Q: What does r2SCAN+rVV10 give for MgAl₂SiO₆ (R3)?
A: The calculated density is 3.95 g cm⁻³, the E_hull (compound itself excluded from the hull) is 79 meV atom⁻¹ and the cohesive energy E_c is 6.29 eV/atom.

Q: What does r²SCAN give for Sr₂CdS₂F₂ (P4₂/nmc)?
A: The calculated density is 4.49 g cm⁻³, the E_hull (compound itself excluded from the hull) is 21 meV atom⁻¹ and the cohesive energy E_c is 4.49 eV/atom.